DFT results

When ordered Hf0.5Zr0.5Al3 (I4mm) is calculated with PET-OMAD-S (machine-learned potential), the bulk modulus is 99 GPa. When Cu2La(10-11) surface (P6/mmm) (13.2 Å thick) is calculated with PBE+D3(BJ) (remark: doubtful: it includes the strain energy of another functional's geometry), the surface energy per unit area is 1.35 J/m^2. When ordered GaP0.8As0.2 (R3m) is calculated with r2SCAN meta-GGA, the calculated band gap is 1.57 eV. In experiments on GaP0.8As0.2 (alloy, F-43m), the band gap is 2.06 eV (polycrystal, indirect, photovoltaic and luminescence). When a (101)-oriented surface of LiMgN (lithium magnesium nitride) (P4_2/mmc) (11.5 Å thick) is calculated with PBEsol+D3(BJ), the VBM depth below vacuum is 3.22 eV. We ran PBE+D3(BJ) on a two-dimensional crystal of Bi4Sb2Te9 (C2/m) (2-layer slab) and found that its cleavage energy Ecl is 0.44 J/m^2. When TaNb3P4 (C2) is calculated with PET-MAD-S 1.6+D3(BJ) (machine-learned potential), the bulk modulus is 173 GPa. When a neutral N monovacancy (VN) (next to 2 Hf and 4 Zr) in Zr2HfN3 (P2_1/m) (calculated in a cell of 24 atoms) is calculated with r2SCAN meta-GGA, the D(E) averaged from about 0.4 eV below to about 0.4 eV above EF is 0.330 states/eV per atom. We ran vdW-DF-cx on L10 FeNi (P4/mmm) and found that its D(E) averaged from about 0.4 eV below to about 0.4 eV above EF is 0.797 states/eV per atom, its spin polarization near the Fermi level is -27.84 % and its maximum atom-resolved spin moment is 2.567 μB. In experiments on Fe0.5Ni0.5 (alloy, Fm-3m), the ordered moment is 2.54 μB (single crystal, for Fe, 300 K, disordered, neutron scattering). When ordered PtSi0.5Ge0.5(010) surface (Pmc2_1) (18.3 Å thick) is calculated with PET-OMat-S (machine-learned potential), the surface energy per unit area is 1.48 J/m^2. When the (110) surface of SrCaTe2 (P4/mmm) (9.7 Å film) is calculated with PBEsol+D3(BJ), the VBM depth below vacuum is 4.36 eV. When CoFeCdSb2P6O24 (R3) is calculated with PBE+U, the magnetic moment is 0.26 μB/atom. When the (110) surface of TiVGe2Si2 (F222) (6.2 Å film) is calculated with DFT (PBEsol), the D(E) averaged from about 0.2 eV below to about 0.2 eV above EF is 0.614 states/eV per atom. We ran DFT (PBEsol) on a neutral Al antisite on the In site (AlIn) in ordered In0.5Al0.5P0.5Sb0.5 (Pmm2) (calculated in a cell of 32 atoms) and found that its mean radial displacement of the defect's first coordination shell (positive outward) is -0.132 Å and its maximum displacement of a host atom from its unrelaxed position is 0.133 Å. We ran r2SCAN meta-GGA on Ga2InAs3(010) surface (Imm2) (12.5 Å thick) and found that its average nearest-neighbor distance is 2.471 Å, its distance between the top and bottom atomic planes of the slab is 10.97 Å and its minimum distance between any two atoms is 2.426 Å. When the neutral Ta self-interstitial (Ta_i) in NbTa5N3 (Cm) (calculated in a cell of 27 atoms) is calculated with DFT (PBE), the D(E) averaged from about 0.4 eV below to about 0.4 eV above EF is 0.435 states/eV per atom. When a neutral Sb vacancy (site 2 of 2) in In2Ga4P3Sb3 (Pmm2) (24-atom cell, from the pure elements) is calculated with r2SCAN meta-GGA, the ΔEf is 2.16 eV.